formula	space group	case	theory	remark	surface energy [J/m^2]
tetragonal Nb2ScSi2	P4/mbm, #127	(100) surface, film thickness 17.1 Å	r2SCAN meta-GGA	-	2.67
CaLaCuTe3	P21/m	(110) surface, 7.7 Å film	DFT (PBEsol)	-	0.48
ZrTiPdIn	P4mm	(110) surface, 8.5 Å film	r²SCAN+SOC	-	1.43
orthorhombic NiY2P	Amm2, #38	(110) surface, film thickness 8.3 Å	WC	doubtful: it includes the strain energy of another functional's geometry	1.22
CdHgS2	P3m1	(11-20) surface, 4.1 Å film	HSE06 hybrid DFT	doubtful: it includes the strain energy of another functional's geometry	0.22
MgAg2TeSe4	Imma	(110) surface, 13.9 Å film	r2SCAN meta-GGA	doubtful: it includes the strain energy of another functional's geometry	0.28
tetragonal PtCoZr4	I422, #97	(100) surface, film thickness 6.5 Å	EAM (force field)	-	1.75
La4YSe5	I4/m	(001) surface, 11.9 Å film	SevenNet-l3i5 (machine-learned potential)	-	0.37
tetragonal NiIrSr2O6	I4/m, #87	(100) surface, film thickness 5.5 Å	HSE06 hybrid DFT	doubtful: it includes the strain energy of another functional's geometry	1.32
tetragonal Ni2PtW	I-4m2, #119	(100) surface, film thickness 7.3 Å	HSE06 hybrid DFT	doubtful: it includes the strain energy of another functional's geometry	2.78
Sr2ZnNBi	P21/m	(010) surface, 8.4 Å film	r2SCAN meta-GGA	-	0.76
monoclinic Ru2Cr	C2/m, #12	(001) surface, film thickness 18.1 Å	BEEF-vdW	doubtful: it includes the strain energy of another functional's geometry	2.99
tetragonal Zn2Ni3Ti	P4/mmm, #123	(110) surface, film thickness 7.7 Å	DFT-LDA	doubtful: it includes the strain energy of another functional's geometry	2.49
YAsS	Pnma	(010) surface, 3.8 Å film	PET-MAD-S 1.6 (machine-learned potential)	-	0.58
tetragonal CuIrTi4	P4/mmm, #123	(110) surface, film thickness 4.2 Å	SevenNet-l3i5 (machine-learned potential)	-	1.50
TaNb2W8	C2/m	(001) surface, 20.6 Å film	r²SCAN+SOC	-	3.68
tetragonal Zn2AgPd	P4/mmm, #123	(110) surface, film thickness 4.0 Å	HSE06 hybrid DFT	doubtful: it includes the strain energy of another functional's geometry	1.04
tetragonal ZnZr5	P4/mmm, #123	(110) surface, film thickness 8.9 Å	r²SCAN+rVV10+SOC	doubtful: it includes the strain energy of another functional's geometry	1.79
hexagonal CoTlCl3	P63/mmc, #194	(10-10) surface, film thickness 5.9 Å	PBEsol+SOC	doubtful: it includes the strain energy of another functional's geometry	0.07
rhombohedral Cu4Ag3	R-3m, #166	(11-20) surface, film thickness 6.8 Å	DFT (PBEsol)	-	1.32
rhombohedral WB2	R-3m, #166	(11-20) surface, film thickness 7.5 Å	r2SCAN meta-GGA	-	3.08
tetragonal Al5Rh4Ta	P4/mmm, #123	(110) surface, film thickness 6.2 Å	HSE06 hybrid DFT	doubtful: it includes the strain energy of another functional's geometry	2.18
cubic CoCrTi2	Fm-3m, #225	(110) surface, film thickness 4.2 Å	vdW-DF-C09	doubtful: it includes the strain energy of another functional's geometry	2.77
cubic Ni8N	Fm-3m, #225	(111) surface, film thickness 4.1 Å	HSE06 hybrid DFT	doubtful: it includes the strain energy of another functional's geometry	1.31
cubic AlCuGe	F-43m, #216	(110) surface, film thickness 8.1 Å	DFT-LDA	doubtful: it includes the strain energy of another functional's geometry	1.15
tetragonal CuAgCaSi2	I-4m2, #119	(100) surface, film thickness 8.2 Å	DFT-LDA	doubtful: it includes the strain energy of another functional's geometry	1.29
trigonal IrScBaO6	P312, #149	(11-20) surface, film thickness 8.0 Å	HSE06 hybrid DFT	doubtful: it includes the strain energy of another functional's geometry	0.49
HfMoGe	Pnma	(100) surface, 13.9 Å film	vdW-DF2	doubtful: it includes the strain energy of another functional's geometry	2.27
monoclinic AlNiPt2Co2	C2/m, #12	(010) surface, film thickness 5.5 Å	HSE06 hybrid DFT	doubtful: it includes the strain energy of another functional's geometry	1.76
L10 IrTa	-	(110) surface, film thickness 10.1 Å	mBEEF	doubtful: it includes the strain energy of another functional's geometry	3.20
tetragonal In2BaTe4	P4/nbm, #125	(101) surface, film thickness 13.6 Å	r²SCAN+D4	-	0.50
monoclinic CaSe2O5	C2/c, #15	(001) surface, film thickness 5.4 Å	HSE06 hybrid DFT	-	0.20